Relaxed structures from a DFT study of the recoil ejection of F from the surface of initially bare cubic TaN(100), then modified (added F: 7.8 per nm²)

They can include metastable forms, forms that only their symmetry keeps from distorting, and reference structures, such as a clean host or a free molecule. Many lattices were held, and may come from another functional. Learned potentials proposed many of the starting structures, and made any amorphous part.

A slab (6 F, 32 N and 32 Ta atoms, net moment 0.8 μB), relaxed in r2SCAN with the first 32 atoms held:
70
Lattice="8.7743 0 0 0 8.7743 0 0 0 22.5" pbc="T T F"
N 0 0 2
Ta 2.194 0 2
N 4.387 0 2
Ta 6.581 0 2
Ta 0 2.194 2
N 2.194 2.194 2
Ta 4.387 2.194 2
N 6.581 2.194 2
N 0 4.387 2
Ta 2.194 4.387 2
N 4.387 4.387 2
Ta 6.581 4.387 2
Ta 0 6.581 2
N 2.194 6.581 2
Ta 4.387 6.581 2
N 6.581 6.581 2
Ta 0 0 4.194
N 2.194 0 4.194
Ta 4.387 0 4.194
N 6.581 0 4.194
N 0 2.194 4.194
Ta 2.194 2.194 4.194
N 4.387 2.194 4.194
Ta 6.581 2.194 4.194
Ta 0 4.387 4.194
N 2.194 4.387 4.194
Ta 4.387 4.387 4.194
N 6.581 4.387 4.194
N 0 6.581 4.194
Ta 2.194 6.581 4.194
N 4.387 6.581 4.194
Ta 6.581 6.581 4.194
Ta 6.458 0.132 6.4
Ta 0.163 2.065 6.362
Ta 4.543 2.11 6.433
N 2.357 2.338 6.385
N 6.767 2.335 6.378
N 4.273 4.292 6.445
Ta 2.07 4.544 6.386
Ta 0.102 6.49 6.41
Ta 4.518 6.465 6.368
N 6.689 6.731 6.444
Ta 2.104 0.095 6.521
N 8.683 4.26 6.459
Ta 6.51 4.517 6.491
N 2.323 6.707 6.465
N 4.282 8.667 6.458
N 8.647 8.675 6.451
Ta 2.202 2.109 8.435
Ta 6.535 2.232 8.424
N 6.572 0.032 8.521
N 0.006 2.194 8.543
N 2.185 4.4 8.491
N 0.004 6.59 8.644
N 4.393 6.582 8.563
Ta 4.291 0.021 8.68
N 4.359 2.204 8.656
Ta 4.504 4.392 8.657
Ta 8.681 4.433 8.666
Ta 6.587 6.477 8.671
Ta 2.181 6.664 8.695
Ta 0.11 8.753 8.667
N 2.203 0.017 8.83
N 6.599 4.332 8.806
F 8.698 0.115 10.547
F 0.095 4.255 10.54
F 4.311 4.351 10.537
F 6.572 6.63 10.546
F 4.468 0.012 10.56
F 2.252 6.521 10.564
